1. monoclinic KO3Cl in P21/m, +2.25% shear strain between [100] and [010]: DFT-PBEsol elastic strain energy 0.420 meV per atom, shear stress 0.344 GPa
2. ordered WS0.75Se0.5Te0.75 in Pm, no. 6, -1.5% biaxial strain in the (001) plane: rev-vdW-DF2 elastic strain energy 6.905 meV per atom, mean in-plane stress (negative in compression) -3.218 GPa
3. Ge1 Si1 Sn1 in Imm2, no. 44, +1% uniaxial strain along [100]: GFN1-xTB (tight binding) elastic strain energy 0.598 meV per atom, uniaxial stress σ (positive in tension) 0.734 GPa
4. Mo5 W1 in P4/mmm, no. 123, -1.6% uniaxial strain along [001]: MACE-MPA-0 (machine-learned potential) elastic strain energy 5.384 meV per atom, uniaxial stress σ (positive in tension) -6.806 GPa
5. rhombohedral antimony, +2.25% biaxial strain in the (0001) plane, other dimensions held: WC elastic strain energy 11.55 meV per atom, mean in-plane stress (negative in compression) 2.629 GPa
6. ordered Sc0.5In0.5N in P4/mmm, no. 123, +0.5% uniaxial strain along [110]: DFT (LDA) elastic strain energy 0.258 meV per atom, uniaxial stress σ (positive in tension) 1.401 GPa
7. WMoO6 in P21, +1.6% biaxial strain in the (001) plane: DFT-PBEsol elastic strain energy 1.033 meV per atom, mean in-plane stress (negative in compression) 0.498 GPa
8. In1 Li2 Sb1 in P4/mmm, no. 123, +2.4% biaxial strain in the (001) plane: SCAN (remark: doubtful: the k-mesh, or the interpolation on it, may be too coarse) elastic strain energy 3.366 meV per atom, mean in-plane stress (negative in compression) 1.432 GPa
9. Ag6 Sb1 Sn1 in Pmm2, no. 25, +1% biaxial strain in the (001) plane: DFT-PBE (remark: doubtful) elastic strain energy 1.237 meV per atom
10. ordered Hg0.25Zn0.75S0.5Se0.5 in Cm, no. 8, -0.75% uniaxial strain along [100]: DFT-PBEsol elastic strain energy 0.419 meV per atom, uniaxial stress σ (positive in tension) -0.608 GPa
11. 51R-silicon carbide, +1.5% uniaxial strain along [0001]: Tersoff (force field) elastic strain energy 3.862 meV per atom, uniaxial stress σ (positive in tension) 8.110 GPa
12. α-quartz SiO2 in P3221, +2% uniaxial strain along [11-20]: Vashishta (force field) elastic strain energy 0.899 meV per atom, uniaxial stress σ (positive in tension) 1.123 GPa
13. ordered Mg0.8Zn0.2O in R-3m, no. 166, -1.5% uniaxial strain along [0001]: SevenNet-0 (machine-learned potential) elastic strain energy 1.630 meV per atom, uniaxial stress σ (positive in tension) -3.552 GPa
14. ordered Mo0.75W0.25S2 in Imm2, no. 44, -2% biaxial strain in the (010) plane: PET-OMat-S+D3(BJ) (machine-learned potential) elastic strain energy 11.85 meV per atom, mean in-plane stress (negative in compression) -5.521 GPa
15. ordered In0.75Ga0.25Se in P3m1, no. 156, -0.5% biaxial strain in the (0001) plane: rev-vdW-DF2 elastic strain energy 0.369 meV per atom, mean in-plane stress (negative in compression) -0.384 GPa
16. SiGe in P-3m1, -4.5% uniaxial strain along [0001]: PET-OMat-S (machine-learned potential) elastic strain energy 22.49 meV per atom, uniaxial stress σ (positive in tension) -7.266 GPa